crystal & case & method & remark & result \\
\hline
gaseous Cu(acac)(PMe3) & name: (acetylacetonato)(trimethylphosphine)copper & G0W0@ωB97X-D3(BJ)//ωB97X-D3(BJ) & not checked against measurements & binding energy of occupied level 25, counted from the highest, with levels of like energy grouped 18.5 eV; binding energy of occupied level 26, counted from the highest, with levels of like energy grouped 21.8 eV; binding energy of occupied level 27, counted from the highest, with levels of like energy grouped 22.9 eV; binding energy of occupied level 28, counted from the highest, with levels of like energy grouped 23.2 eV; binding energy of occupied level 29, counted from the highest, with levels of like energy grouped 23.8 eV; binding energy of occupied level 30, counted from the highest, with levels of like energy grouped 24.7 eV \\
gaseous TiCl3(acac) & name: (acetylacetonato)trichlorotitanium & G0W0@ωB97X-D3(BJ)//ωB97X-D3(BJ) & not checked against measurements & binding energy of occupied level 25, counted from the highest, with levels of like energy grouped 24.0 eV; binding energy of occupied level 26, counted from the highest, with levels of like energy grouped 24.4 eV; binding energy of occupied level 27, counted from the highest, with levels of like energy grouped 24.8 eV; binding energy of occupied level 28, counted from the highest, with levels of like energy grouped 25.7 eV; binding energy of occupied level 29, counted from the highest, with levels of like energy grouped 32.5 eV \\
gaseous PtF(acac) & name: (acetylacetonato)fluoroplatinum & G0W0@ωB97X-D3(BJ)//ωB97X-D3(BJ) & not checked against measurements & binding energy of occupied level 25, counted from the highest, with levels of like energy grouped 25.4 eV; binding energy of occupied level 26, counted from the highest, with levels of like energy grouped 32.6 eV; binding energy of occupied level 27, counted from the highest, with levels of like energy grouped 33.2 eV \\
gaseous NiCl2(py) & name: dichloro(pyridine)nickel & G0W0@ωB97X-D3(BJ)//ωB97X-D3(BJ) & not checked against measurements & binding energy of occupied level 25, counted from the highest, with levels of like energy grouped 15.0 eV; binding energy of occupied level 26, counted from the highest, with levels of like energy grouped 15.0 eV; binding energy of occupied level 27, counted from the highest, with levels of like energy grouped 15.6 eV; binding energy of occupied level 28, counted from the highest, with levels of like energy grouped 15.8 eV; binding energy of occupied level 29, counted from the highest, with levels of like energy grouped 15.9 eV; binding energy of occupied level 30, counted from the highest, with levels of like energy grouped 17.1 eV \\